Calculated properties

Task: estimate the rev-vdW-DF2 result for In_5 cluster on the bare buckled-dimer Si(100) surface in its p(2×2) cell (lowest form found, unreacted with the surface) (remark: the same calculation in r2SCAN+rVV10 missed its lab check; the flat form isn't level).
Answer: E<sub>b</sub>/n relative to isolated adatoms (positive = attractive) 0.24 eV, single-atom removal energy, referenced to an isolated adatom on the surface 0.50 eV, per-atom atomization energy of the supported cluster, to free atoms and the bare surface 2.83 eV and energy to split into supported clusters of 3 and 2 atoms 0.45 eV

Task: estimate the r2SCAN+rVV10 result for a 2-atom Mn cluster on bare β-Si3N4(0001) (lowest form found, unreacted with the surface) (remark: this method missed its lab check; the flat form may be barely stable, or a saddle; the surface is metastable, as it has a lower form).
Answer: E<sub>b</sub>/n relative to isolated adatoms (positive = attractive) -0.68 eV, single-atom removal energy, referenced to an isolated adatom on the surface -1.37 eV and per-atom atomization energy of the supported cluster, to free atoms and the bare surface 3.80 eV